Simulation summary

Crystal  Symmetry  Case  Method  Remark  Result
YSc3Al2N6  Pm, No. 6  -  r²SCAN  -  direction-averaged hole mass mh (harmonic mean) 0.498 m_0; E_mix (ref. YSc5N6 and YAl5N6, both P2/m) 82.11 meV per atom
Zn6Se2STe3  P31m  -  WC  -  direction-averaged hole mass mh (harmonic mean) 0.249 m_0; shear modulus (VRH average) 24.39 GPa; polycrystalline Young's modulus (Hill) 65.18 GPa; highest Γ-point phonon frequency of the simulation cell 326.2 cm⁻¹; E_mix (ref. Zn2SeTe and Zn2STe, both P3m1) -3.095 meV per atom
Cs3AgO  P63/mmc, No. 194  -  LDA  doubtful  direction-averaged hole mass mh (harmonic mean) 6.896 m_0
K2Li2HfTiN4  I-42m, No. 121  -  mBJ  -  direction-averaged hole mass mh (harmonic mean) 1.374 m_0
P-AuBr  -  -  rev-vdW-DF2  doubtful  direction-averaged hole mass mh (harmonic mean) 0.706 m_0
InGaSe2  Cm, No. 8  atomically thin sheet, 2 layers  LDA  -  direction-averaged hole mass mh (harmonic mean) 2.188 m_0
MgZnGe4O10  Amm2, No. 38  -  PBE  doubtful  direction-averaged hole mass mh (harmonic mean) 1.741 m_0
Mo2S3Se  P21/m, No. 11  -  optB88-vdW  -  direction-averaged hole mass mh (harmonic mean) 0.837 m_0
Li4GeSiS6  Cm, No. 8  -  PBE  -  direction-averaged hole mass mh (harmonic mean) 1.825 m_0
HfGeSi4N8  Pm, No. 6  -  MS2  doubtful  direction-averaged hole mass mh (harmonic mean) 1.345 m_0
Sn5S9Se  Cm, No. 8  atomically thin sheet, 1 layer  PBE+D3(BJ)  -  direction-averaged hole mass mh (harmonic mean) 0.445 m_0
ScInAl2O6  Cm, No. 8  -  PBE  doubtful  direction-averaged hole mass mh (harmonic mean) 3.532 m_0
LaSi2TaO8  I-4m2, No. 119  -  PBEsol  -  direction-averaged hole mass mh (harmonic mean) 1.226 m_0; shear modulus (VRH average) 72.56 GPa; polycrystalline Young's modulus (Hill) 193.7 GPa; second-order elastic constant C11 359.2 GPa; second-order elastic constant C12 52.79 GPa
Li4TeSeO8  Amm2, No. 38  -  PBEsol  doubtful  direction-averaged hole mass mh (harmonic mean) 2.449 m_0
MgHg4S5  I-4m2  -  PBE+D3  -  direction-averaged hole mass mh (harmonic mean) 0.133 m_0
Sb2Se3  Pnma, No. 62  -  PBE+D3(BJ)  -  direction-averaged hole mass mh (harmonic mean) 0.422 m_0